compound; space group; case; functional; remark; result
ordered Ta₀.₅Nb₀.₅N; P-6; point defect C_{N}, 1 in 18; DFT (PBEsol); -; average DOS within approximately ±0.4 eV of the Fermi level 0.101 states/eV per atom
ordered Ga₀.₂₅Al₀.₇₅; C2/m; point defect Zn_{Ga}, 1 in 9; DFT (PBE); -; average DOS within approximately ±0.4 eV of the Fermi level 0.385 states/eV per atom
ruthenium metal; -; point defect Pt_{Ru}, 1 in 36; DFT (PBE); -; average DOS within approximately ±0.4 eV of the Fermi level 0.829 states/eV per atom
MoSi₃C₄; P3m1; point defect P_{C} (site 4 of 4), 1 in 16; DFT (PBE); -; average DOS within approximately ±0.4 eV of the Fermi level 0.269 states/eV per atom
tantalum molybdenum selenide TaMoSe₄; -; 2D slab; RPBE; doubtful; average DOS within approximately ±0.4 eV of the Fermi level 0.508 states/eV per atom
TiVC2; P4/mmm; Sc substituting for Ti, 1 in 8; DFT (PBEsol); -; average DOS within approximately ±0.4 eV of the Fermi level 0.391 states/eV per atom
niobium tungsten silicide NbWSi₄; Cmmm; point defect V_{Si}⁰ (next to 3 Nb, 5 Si and 2 W), 36-atom cell; DFT (PBEsol); -; average DOS within approximately ±0.4 eV of the Fermi level 0.360 states/eV per atom
ordered Ge₀.₆₂₅Sn₀.₃₇₅; Pm; -; DFT (PBEsol); -; average DOS within approximately ±0.4 eV of the Fermi level 0.102 states/eV per atom
ordered Zr₀.₇₅Ti₁.₂₅N; Amm2; -; r2SCAN meta-GGA; -; average DOS within approximately ±0.4 eV of the Fermi level 0.476 states/eV per atom
PdAu₂Cu₅ intermetallic; P4/mmm; -; r2SCAN meta-GGA; -; average DOS within approximately ±0.4 eV of the Fermi level 0.265 states/eV per atom
ZrSn3Te8; R-3m; As substituting for Te (next to 3 Sn), 12.5% As; DFT (PBEsol); -; average DOS within approximately ±0.4 eV of the Fermi level 0.605 states/eV per atom
titanium cobalt germanide TiCoGe; P31m; -; DFT-LDA; -; "average DOS within approximately ±0.4 eV of the Fermi level 0.843 states/eV per atom; maximum spin magnetic moment on a single atom 0.001 Bohr magnetons"